First-principles data

formula, symmetry, method, average volume per atom [Å³/atom]
MgV4O10, P-1, r²SCAN+U, 13.5